amorphous In-Ga-Zn-O (In:Ga:Zn = 10:1:1), In atom (bonded to 6 O at 2.10 to 2.44 Å), quenched structure 7, no defects by r2SCAN with semicore states (remark: such values missed their lab check, which had only other elements; a learned potential made the glass; the sign means little, as η is near 1) → C_Q (e²qQ/h) of ¹¹⁵In 154 MHz
gaseous AsH(NEtMe)2, name: bis(ethylmethylamino)arsine by binary-encounter-Bethe (BEB) theory on G0W0 levels//ωB97X-D3(BJ) (remark: this method missed its lab check) → maximum total electron-impact ionization cross section 27.7 Å²
SiO2/4H-SiC(11-20), O atom (bonded to 3 Si at 1.82 to 1.84 Å; 0.3 Å from the defect's centre; 2.5 Å into the 4H-SiC from the interface) at a C vacancy (charge +1; spin moment 1 μB; 2.2 Å into the 4H-SiC from the interface) in a stack by r2SCAN ΔSCF on HSE06 geometries (remark: atoms' shifts narrowly missed their lab check; one small model of the interface; the mean of any spin-split line; atoms move off their sites; includes this model's interface dipole) → oxygen 1s binding energy minus its average over the interior of the amorphous SiO2 lacking the defect 1.27 eV
H-terminated Si(100)-(2×1) (one H per dimer atom), band of the bend of CH bonded to two C (mixed with the skeletal bend at C bonded to two C and Si; the 8th highest in wavenumber of 9 such; one mode per cell) at the reacting site after the step Si-H* + SiPh(OMe)3 → Si-SiPh(OMe)2* + MeOH, in-plane cell area of 1.2 nm² by rev-vdW-DF2 (remark: the product may have lower forms) → harm. freq. 730 cm⁻¹